PBEsol run on wurtzite AlN (space group P63mc), Mo on Al's site, charge -1, 4 unpaired electrons (remark: rough, as an atom is too loosely held to be harmonic; rough, as its distortion may be an artifact of one k-point) finished: Mo–N stretching force constant for the nearest N atom = 9.3 eV/Å², k_stretch(Mo–N) for the 2nd closest N atom to Mo = 7.7 eV/Å², Mo–N stretching force constant for the 3rd nearest N atom = 10.5 eV/Å², Mo–N stretching force constant for the 4th nearest N atom = 5.7 eV/Å²